HSE06 on r2SCAN geometries run on amorphous-phase InGaZnO4, O atom (bonded to 2 In and 2 Zn; 2.62 Å from the defect) at an O vacancy (charge +2; the missing O was bonded to 1 In, 2 Ga and 1 Zn; nearest metals Ga at 2.2 Å, Ga at 2.2 Å, In at 2.3 Å, Zn at 2.7 Å and In at 3.3 Å) (remark: such values missed their lab check; a learned potential made the glass) finished: quadrupole coupling C_Q of ¹⁷O = 1.62 MHz